We ran optB88-vdW//rev-vdW-DF2 on the reaction RuCp2* → Ru(Cp)* + (Cp)* on Ru(10-15) precovered with 8.9 CO per nm² (1.69 nm² cell) (remark: the same calculation in rev-vdW-DF2 missed its lab check on clean surfaces' barriers; an adsorbate's ring lies on the surface, and has nearly left its metal; the saddle has no imaginary mode on a rigid slab) and found that its activation barrier relative to the adsorbed reactant is 1.02 eV. When the reaction SiF4* → SiF3* + F* on Si-terminated Mo3Si(110) precovered with 14.8 Si per nm² (1.35 nm² cell) is calculated with rev-vdW-DF2 (remark: this method missed its lab check on clean surfaces' barriers; the layer has a lower arrangement that the search missed), the activation barrier relative to the adsorbed reactant is 1.08 eV, the E_a,app (from the gas-phase reactant) is 0.83 eV and the change in apparent activation energy relative to the clean surface, both measured from the gas phase is 0.39 eV. We ran RPBE//r²SCAN+rVV10 on the removal of one surface atom as TiF4(g) on SrTiO3(001) (tetragonal, TiO2-terminated), starting from the bare surface, with 5.0 O per square nanometre exchanged for 2 F apiece (1.21 nm² supercell) (remark: not checked against measurements; a rebuilt layer, which a real surface needn't reach; an upper bound; the slab may be too thin) and found that its minimum removal energy over the sites sampled, any ligands coming from the surface is 3.45 eV. We ran TASK on interstitial hydrogen near the interface between amorphous SiO2 and monolayer MoS2 (amorphous SiO2 layer, 5.1 Å away from interface 2, bonded to 1 oxygen when the charge is +1 and to 1 silicon when it is -1) (remark: one site in one model; its depth differs with its charge; the same calculation in HSE06 missed its lab check) and found that its effective correlation energy U_eff at charge state 0 is -0.61 eV. When the band of the O-H stretch of OH bonded to two Hf (2 modes per cell) at the reacting site before the step O-H* + RuCp2 → O-Ru(C5H5)* + CpH on hydroxylated monoclinic HfO2(-111), with 2.3 terminal OH and 2.3 bridging OH per nm² (1.3 nm² cell) is calculated with PBEsol (remark: such values missed their lab check in r2SCAN+rVV10), the harmonic band position averaged over modes with intensities as weights is 3636 cm⁻¹. When the O-H pair (O(N)–H(i)) in β-N4Si3 (N site, CN = 3 (Si), d_avg = 1.73 Å, M = 0 μB (q = +2), 1 μB (q = +1)) is calculated with r2SCAN (remark: one charge is never the lowest (negative U); the pair isn't bound at some charges; the carrier changes its orbital on the way; from an extrapolated curve; such barriers missed their lab check, and real ones can be far lower), the classical electron-capture energy barrier from the crossing of the configuration-coordinate curves, initial charge +2 is 0.02 eV, the Marcus activation energy for electron capture by the defect in charge state +2 is 0.02 eV and the non-radiative hole-capture barrier by Marcus theory, starting from charge state +1 is 0.28 eV. We ran PBEsol on HSE06 geometries on an O vacancy (charge +2; 3.7 Å into the amorphous HfO2 from the interface; nearest its centre are O at 0.6 Å, Hf at 1.9 Å and Hf at 2.1 Å) in a stack of amorphous HfO2/amorphous InGaZn4O7 heterostructure (remark: atoms' shifts narrowly missed their lab check; one small model of the interface; includes a wider rearrangement of the stack; atoms move off their sites; the defect has rebonded away from its first site) and found that its initial-state O 1s XPS shift produced by the defect at a single atomic site 2.7 Å from its center is 0.54 eV, its initial-state O 1s XPS shift produced by the defect at a single atomic site 2.8 Å from its center is 0.27 eV, its initial-state O 1s XPS shift produced by the defect at a single atomic site 2.9 Å from its center is 0.24 eV, its initial-state O 1s XPS shift produced by the defect at a single atomic site 3.1 Å from its center is 0.42 eV, its initial-state O 1s XPS shift produced by the defect at a single atomic site 3.3 Å from its center is 0.04 eV and its initial-state Hf 4f XPS shift produced by the defect at a single atomic site 3.4 Å from its center is 0.27 eV. When vanadium substituting for Al in w-AlN (net magnetization 2 μB (q = 0), 3 μB (q = -1)) is calculated with r2SCAN (remark: such values missed their lab check), the FWHM at 0 K of the luminescence from hole capture by a centre of charge -1 is 0.60 eV. We ran CCSD(T)//ωB97X-D3(BJ) on the reaction CrOF4(g) + e⁻ → CrOF3⁺(g) + F⁻(g) + e⁻ (remark: not checked against measurements; some of this molecule's thresholds have a large triples correction) and found that its thermodynamic energy threshold E_thr at 0 K is 9.53 eV. We ran rev-vdW-DF2 on the transition state for diffusion of C into the N-terminated ε-TaN(10-11) surface (C areal density 1.2 nm⁻², path endpoints: lowest-energy subsurface sites ≤ 2.15 Å and 2.15–4.3 Å deep) (remark: rough, as the saddle is mainly a motion of other atoms; the saddle leads to a state with a displaced host atom) and found that its C vibrational frequency (lower of two transverse modes, frozen lattice) is 773 cm⁻¹ and its frozen-host vibration frequency of the carbon atom for the harder of its two modes transverse to the path is 820 cm⁻¹. We ran r²SCAN+rVV10 on Mo_4/Si(100)-p(2×2), clean, asymmetric dimers (lowest-energy isomer identified, without surface reaction) (remark: this method missed its lab check; an atom lies within the surface; the intact adatom is only metastable; a much lower form may have been missed; rests on an intact structure that is metastable against reacting with the surface; the flat form isn't level) and found that its binding energy per atom relative to isolated adatoms (positive = bound) is 0.64 eV. When the reaction O-Cu(hfac)* + H2 → O-CuH* + Hhfac (co-reactant's ligand exchange; following O-H* + Cu(hfac)2 → O-Cu(hfac)* + Hhfac; the grafted Cu is bonded to one O of the surface) on hydroxylated α-cristobalite SiO2(101) with 4.9 single silanols per nm² (1.63 nm² supercell) is calculated with r²SCAN+rVV10, the zero-point energy correction to the activation energy from the adsorbed state is 0.03 eV, the zero-point correction to E_TS, with the separated reactants as the zero of energy is 0.10 eV, the ZPE(adsorbed state before reaction) − ZPE(separated reactants) is 0.06 eV and the ZPE(separated products) − ZPE(separated reactants) is 0.17 eV.